Benchmark for ThSe (Pm-3m)

Bulk modulus: calculated: r²SCAN 100 GPa | lab: 149 GPa (8-coordinate, high-pressure phase)